Simulation summary

HSE06 predicts that ordered Na₀.₅Li₀.₅O in P6̄m2 has a cell volume per atom of 11 Å^3/atom.

r2SCAN gives substitutional silver on the cobalt site (Ag(Co)) in Al1 Co2 Si2 in P3̄m1 (1 of 12 replaced) a near-Fermi-level density of states (DOS, window half-width ≈ 0.4 eV) of 0.252 states/eV per atom.

r2SCAN predicts that the (010) surface of PtNiCu6 in C2/m (9.1 Å film) (remark: doubtful) has a near-Fermi-level density of states (DOS, window half-width ≈ 0.2 eV) of 0.483 states/eV per atom.

HSE06 predicts that a 2D sheet of Bi2 I2 S1 Te1 has a calculated largest gap near EF of 2.025 eV and a calculated HOMO-LUMO energy gap ΔEHL of 2.025 eV.

r2SCAN predicts that a thin (110)-oriented layer of ordered Cd₀.₅Zn₀.₅S (approximately 10 Å in thickness, {21-30}-oriented with respect to the parent hexagonal axes) has an electron affinity (EA) of 4.0 eV.

r2SCAN+SOC predicts that the (101) surface of Sc2Rh4Pt2B in I4/mmm (18.4 Å film) has a near-Fermi-level density of states (DOS, window half-width ≈ 0.2 eV) of 0.852 states/eV per atom.

MS-B86bl predicts that the (100) face of C1 Si7 in C2/m (3.7 Å thick film) (remark: doubtful: it includes the strain energy of another functional's geometry) has a surface formation energy of 0.4 J m-2.

HSEsol gives Nb substituting for Si in Cu2HgSiSe4 in Pmn21 (1 in 4) a calculated HOMO-LUMO energy gap ΔEHL of 0.651 eV, a cell spin magnetic moment of 1 μ_B and a largest single-site spin moment (m_max) of 0.639 μ_B.

HSE06+D3 gives a 2D sheet of S3 Se5 Sn3 Ti1 in Pm (layer number N = 1) a calculated energy gap of 0.9 eV.

r2SCAN predicts that substitutional bismuth on the lead site (Bi(Pb)) in C15 Au₂Pb (25% Bi-doped) has an a of 8.048 Å, a mean distance between the dopant and its 16 nearest neighbours of 3.373 Å and a volumetric strain based on volume per atom of 0.127 %.

optPBE-vdW gives a neutral P-on-Nb antisite in NbRhP in Pnma (24-atom cell, from the pure elements) (remark: doubtful: it includes the strain energy of another functional's geometry) a formation energy of 2.2 eV.

PBEsol predicts that Ag2 Sn1 Te3 in Fdd2 has an E_form of -0.1 eV per atom.